{"compound": "aqueous C3H12N2²⁺", "system": "singlet, protonated at amine N ×2; ligand, in any protonation state: 1,3-diaminopropane", "method": "B3LYP-D4/C-PCM with no outer waters", "highest harmonic wavenumber [cm-1]": 3491}
{"compound": "[Sb(OH)₄]⁻ in aqueous solution", "system": "singlet, see-saw structure", "method": "B3LYP-D4/C-PCM with no outer waters", "highest harmonic wavenumber [cm-1]": 3786}
{"compound": "[NbO(C₂O₄)(OH)(H₂O)₂] species in an aqueous medium", "system": "distorted octahedral, singlet, ligand bound by 2 carboxyl O; ligand, in any protonation state: oxalate", "method": "B3LYP-D4/C-PCM with no outer waters", "highest harmonic wavenumber [cm-1]": 3830}
{"compound": "Cd(NO₃)(H₂O)₅⁺ (aq)", "system": "distorted pentagonal bipyramidal, singlet, ligand bound by 2 O; ligand, in any protonation state: nitrate", "method": "B3LYP-D4/C-PCM with no outer waters", "highest harmonic wavenumber [cm-1]": 3831}
{"compound": "[VO₂(H₂PO₄)(OH)]⁻ in aqueous solution", "system": "tetrahedral, singlet, ligand bound by 1 phosphoryl O, protonated at phosphoryl O ×2; ligand, in any protonation state: phosphate", "method": "B3LYP-D4/C-PCM with no outer waters", "highest harmonic wavenumber [cm-1]": 3761}
{"compound": "[Ta(C₄H₂O₄)(OH)₃(H₂O)] species in an aqueous medium", "system": "octahedral, singlet, ligand bound by 2 carboxyl O; ligand, in any protonation state: maleate", "method": "B3LYP-D4/C-PCM with no outer waters", "highest harmonic wavenumber [cm-1]": 3820}
{"compound": "[Fe(NH₃)₅(H₂O)]³⁺ in aqueous solution", "system": "octahedral, spin multiplicity 2", "method": "B3LYP-D4/C-PCM with no outer waters", "highest harmonic wavenumber [cm-1]": 3799}
{"compound": "[Hf(C₅H₇O₂)(OH)(H₂O)₄]2+ (solvent: water)", "system": "pentagonal bipyramidal, singlet, ligand bound by 2 carbonyl O; ligand, in any protonation state: acetylacetonate", "method": "B3LYP-D4/C-PCM with no outer waters", "highest harmonic wavenumber [cm-1]": 3903}
{"compound": "[AsCl₄]⁻ in aqueous solution", "system": "distorted seesaw, singlet", "method": "B3LYP-D4/C-PCM with no outer waters", "highest harmonic wavenumber [cm-1]": 348}
{"compound": "[Bi(H₃SiO₄)(H₂O)₇]2+ (solvent: water)", "system": "dodecahedral, singlet, ligand bound by 1 O, protonated at O ×3; ligand, in any protonation state: silicate", "method": "B3LYP-D4/C-PCM with no outer waters", "highest harmonic wavenumber [cm-1]": 3838}
{"compound": "aqueous [Ti(C3H4O3)(OH)2(H2O)2]", "system": "distorted octahedral, singlet, ligand bound by 1 alcohol O and 1 carboxyl O; ligand, in any protonation state: L-lactate", "method": "B3LYP-D4/C-PCM with no outer waters", "highest harmonic wavenumber [cm-1]": 3827}
{"compound": "[Co(C₃H₃NS)(H₂O)₅]2+ (solvent: water)", "system": "octahedral, quartet, ligand bound by 1 ring N; ligand, in any protonation state: thiazole", "method": "B3LYP-D4/C-PCM with no outer waters", "highest harmonic wavenumber [cm-1]": 3829}
{"compound": "aqueous [Mn(NH3)3(OH)(H2O)]⁺", "system": "trigonal bipyramidal, sextet", "method": "B3LYP-D4/C-PCM with no outer waters", "highest harmonic wavenumber [cm-1]": 3839}
{"compound": "ScF₂(H₂O)₄⁺ (aq)", "system": "octahedral, S = 0", "method": "B3LYP-D4/C-PCM with no outer waters", "highest harmonic wavenumber [cm-1]": 3848}
{"compound": "aqueous [Ga(C3H4N2)(OH)(H2O)4]²⁺", "system": "octahedral, singlet, ligand bound by 1 ring N, protonated at ring N; ligand, in any protonation state: pyrazole", "method": "B3LYP-D4/C-PCM with no outer waters", "highest harmonic wavenumber [cm-1]": 3815}
{"compound": "[CrOF₅]⁻ in aqueous solution", "system": "octahedral, S = 0", "method": "B3LYP-D4/C-PCM with no outer waters", "highest harmonic wavenumber [cm-1]": 1047}
{"compound": "[Cr(C₆H₅O₇)(H₂O)₃] species in an aqueous medium", "system": "octahedral, quartet, ligand bound by 1 alcohol O and 2 carboxyl O, protonated at carboxyl O; ligand, in any protonation state: citrate", "method": "B3LYP-D4/C-PCM with no outer waters", "highest harmonic wavenumber [cm-1]": 3809}
{"compound": "Ni(C₂H₃O₃)(H₂O)₄⁺ (aq)", "system": "octahedral, triplet, ligand bound by 1 alcohol OH and 1 carboxyl O, protonated at coordinated alcohol O; ligand, in any protonation state: glycolate", "method": "B3LYP-D4/C-PCM with no outer waters", "highest harmonic wavenumber [cm-1]": 3826}
{"compound": "aqueous [Sn(C2H6O7P2)(H2O)3]", "system": "roughly square pyramidal, singlet, ligand bound by 2 phosphoryl O, protonated at alcohol O and phosphoryl O ×2; ligand, in any protonation state: 1-hydroxyethane-1,1-diphosphonate", "method": "B3LYP-D4/C-PCM with no outer waters", "highest harmonic wavenumber [cm-1]": 3840}
{"compound": "aqueous [In(C6H4O2)2(H2O)2]⁻", "system": "octahedral, singlet, ligand bound by 4 phenolic O; ligand, in any protonation state: catecholate", "method": "B3LYP-D4/C-PCM with no outer waters", "highest harmonic wavenumber [cm-1]": 3821}
{"compound": "aqueous [Cu(CN)(H2O)4]⁺", "system": "square pyramidal, doublet, ligand bound by 1 C; ligand, in any protonation state: cyanide", "method": "B3LYP-D4/C-PCM with no outer waters", "highest harmonic wavenumber [cm-1]": 3834}
{"compound": "aqueous [CoCl5(OH)]³⁻", "system": "octahedral, singlet", "method": "B3LYP-D4/C-PCM with no outer waters", "remark": "a closed shell was kept, though an open one is lower", "highest harmonic wavenumber [cm-1]": 3768}
{"compound": "aqueous [Ga(C2O4)(OH)(H2O)3]", "system": "octahedral, singlet, ligand bound by 2 carboxyl O; ligand, in any protonation state: oxalate", "method": "B3LYP-D4/C-PCM with no outer waters", "highest harmonic wavenumber [cm-1]": 3818}
{"compound": "[Au(C₂O₄)(OH)(H₂O)] species in an aqueous medium", "system": "square planar, singlet, ligand bound by 2 carboxyl O; ligand, in any protonation state: oxalate", "method": "B3LYP-D4/C-PCM with no outer waters", "highest harmonic wavenumber [cm-1]": 3752}
{"compound": "[CrCl₄(H₂O)₂]⁻ in aqueous solution", "system": "octahedral quartet, three unpaired electrons", "method": "B3LYP-D4/C-PCM with no outer waters", "highest harmonic wavenumber [cm-1]": 3801}
{"compound": "ScCl(OH)(H₂O)₄⁺ (aq)", "system": "octahedral, S = 0", "method": "B3LYP-D4/C-PCM with no outer waters", "highest harmonic wavenumber [cm-1]": 3842}
{"compound": "[Hf(HO₂)(O₂)(OH)₃(H₂O)]²⁻ dianion in the aqueous phase", "system": "distorted pentagonal bipyramidal, singlet, ligand bound by 3 O, protonated at O; ligand, in any protonation state: peroxide", "method": "B3LYP-D4/C-PCM with no outer waters", "highest harmonic wavenumber [cm-1]": 3846}
{"compound": "[Bi(C₂H₅O₇P₂)(OH)(H₂O)₄]⁻ in aqueous solution", "system": "distorted pentagonal bipyramidal, singlet, ligand bound by 2 phosphoryl O, protonated at alcohol O and phosphoryl O; ligand, in any protonation state: 1-hydroxyethane-1,1-diphosphonate", "method": "B3LYP-D4/C-PCM with no outer waters", "highest harmonic wavenumber [cm-1]": 3837}
{"compound": "aqueous [MoF2(OH)2(H2O)2]", "system": "distorted octahedral, triplet", "method": "B3LYP-D4/C-PCM with no outer waters", "highest harmonic wavenumber [cm-1]": 3822}
{"compound": "aqueous [Zn(CHN4)(H2O)5]⁺", "system": "octahedral, singlet, ligand bound by 1 ring N; ligand, in any protonation state: tetrazolate", "method": "B3LYP-D4/C-PCM with no outer waters", "highest harmonic wavenumber [cm-1]": 3829}
{"compound": "[VO₂(C₂H₄NO₂)(OH)]⁻ in aqueous solution", "system": "distorted trigonal bipyramidal, singlet, ligand bound by 1 amine N and 1 carboxyl O; ligand, in any protonation state: glycinate", "method": "B3LYP-D4/C-PCM with no outer waters", "highest harmonic wavenumber [cm-1]": 3785}
{"compound": "[Nb(C₆H₆O₇)(OH)₃] species in an aqueous medium", "system": "distorted octahedral, singlet, ligand bound by 1 alcohol O and 2 carboxyl O, protonated at carboxyl O ×2; ligand, in any protonation state: citrate", "method": "B3LYP-D4/C-PCM with no outer waters", "highest harmonic wavenumber [cm-1]": 3794}